Crystal, Space group, System, Functional, Remark, Result
amorphous In-Ga-Zn-O (In:Ga:Zn = 1:2:1), -, "In atom (bonded to 6 O; 2.89 Å from the defect) at interstitial H (charge -1; as H on metal; nearest metals Zn at 1.6 Å, In at 1.9 Å, Ga at 2.8 Å, In at 2.9 Å and In at 2.9 Å)", r2SCAN, "not checked against measurements; a learned potential made the glass; usually not the lowest form at this charge; without the cell's charged background, about 0.2 eV higher per unit of positive charge; with the core hole its sign may differ", initial-state In 1s binding-energy shift (relative to its element's mean in the defect-free film) -0.13 eV; initial-state In 1s binding-energy shift (relative to the same atom without the defect) -0.07 eV
the gas-phase dissociative electron attachment e⁻ + SiMe(SH) → Si(SH) + CH3⁻, -, -, B2GP-PLYP-D3(BJ)//ωB97X-D3(BJ), not checked against measurements, thermochemical threshold energy at 0 K 3.05 eV
ZrO2 (Pca2₁), -, (111) film at -1% biaxial strain, r2SCAN+rVV10, not checked against measurements, lattice constant a 5.247 Å; lattice constant b 5.043 Å; lattice constant c 5.066 Å
amorphous In-Ga-Zn-O (In:Ga:Zn = 2:1:1), -, "O atom (bonded to 3 In and 1 Ga at 2.00 to 2.26 Å), defect-free, quenched sample 6", r2SCAN with semicore states, such values missed their lab check; a learned potential made the glass, quadrupole coupling C_Q of ¹⁷O -1.48 MHz
bare W(110), -, "ordered monolayer of the sulfonic acid C12H26O3S (R-SO3H → RSO3* + ½ H2, R = dodecyl), 4.04 molecules per nm², 2 per cell", optB88-vdW on rev-vdW-DF2 geometries, this kind of calculation missed its lab check; such changes were mostly too negative; noisy by about 0.05 eV, change in work function on coating -3.24 eV
Si(100)-(2×1) with H-Si-Si-H dimers versus OH-terminated amorphous SiO2 (4.1 groups/nm²), -, "initial uptake of MoCl5 after the inhibitor butylphosphonic acid (100 Pa; a layer with a one-molecule gap in each cell wherever it stays), precursor at 10 Pa", transition-state theory on optB88-vdW//r2SCAN+rVV10 (no better than guessing on published processes), "r2SCAN+rVV10 missed its lab check on sticking probabilities; first steps on ideal surfaces, not a film's selectivity; one patch of a glass that a learned potential made; the slab has a lower form; this approach missed its lab check on selectivity", log10 of the uptake rate on H-terminated Si over that on SiO2 (250 °C) -4.0; log10 of the uptake rate on H-terminated Si over that on SiO2 (400 °C) -4.0; log10 of the uptake rate on H-terminated Si over that on SiO2 (550 °C) -3.9
vapor-phase oxidative addition reaction between Ir(acac)(CO)2 and NH3 yielding IrH(acac)(NH2)(CO)2, -, acac: acetylacetonate, r2SCAN-D4//ωB97X-D3(BJ), the same calculation in ωB97M-V missed its lab check on transition metals' reaction enthalpies; the path may end in a higher isomer of the product, reaction enthalpy at 298 K 78.4 kJ/mol
"Si(100)-2×1:H, with a single H on every dimer atom", -, "SiHCl3 adsorbed, 1.18 nm² cell, gas at 10 Pa", transition-state theory on rev-vdW-DF2//r2SCAN+rVV10, not checked against measurements, "log10 of the equilibrium fractional coverage by the intact molecule, ignoring reactions (250 °C) -9.7"
surface decomposition of SiHBr3* to SiHBr2* + Br* on the Si termination of Mo3Si(110), -, -, RPBE//rev-vdW-DF2, it probably has a faster way to split; DFT didn't follow the whole path; the top lies below the separated reactants or products, energy of the transition state relative to the gas-phase reactant 0.28 eV
MgO, Fm-3m, "As on Mg's site, charge +3, no free-carrier scattering, 1e20 defects/cm³", HSE06 (partly with r2SCAN force constants) + T-matrix and Boltzmann transport, the same calculation in r2SCAN missed its lab check on dopants that give free carriers; the defect's scattering is probably a little low, lattice thermal conductivity at 300 K (with only the defect's force-constant change) 44.2 W/(m K)
amorphous HfO2 with 6.7 OH per nm², -, "surface Hf atom (bonded to 6 O, and to S of the adsorbate; 3.3 Å below the adsorbate-free surface's top heavy atom) beside intact adsorbed PhSH, coverage 0.84 per nm²", HSE06 ΔSCF on r2SCAN+rVV10 geometries, "its lab check passed, but had no case like this; one small patch, and a learned potential made the glass; its calibration, in a metal, may not carry over; less sure for a transition metal in a compound", "core-level Hf 4f7/2 binding energy (from the vacuum level of the adsorbate-free surface, calibrated to one measured line) 20.76 eV"
reaction Ir(EtCp)(chd)(g) + 13 HCOOH(g) → Ir(s) + 26 CO(g) + 43/2 H2(g), -, "chd: 1,3-cyclohexadiene", ωB97M-V with measured sublimation enthalpies, this method missed its lab check, reaction enthalpy at 298 K 20.52 eV